First-principles data

With r2SCAN, we obtain for NdPdAs [P63/mmc] an elastic stiffness C11 of 194 GPa, an elastic stiffness C12 of 99.9 GPa, an elastic stiffness C13 of 64.9 GPa, an elastic stiffness C33 of 131 GPa and an elastic stiffness C44 of 39.0 GPa. With r²SCAN+U, we obtain for CrGeWO6 [P4_2nm, No. 102] an elastic stiffness C11 of 343 GPa, an elastic stiffness C12 of 215 GPa, an elastic stiffness C13 of 178 GPa, an elastic stiffness C33 of 472 GPa, an elastic stiffness C44 of 144 GPa and an elastic stiffness C66 of 243 GPa.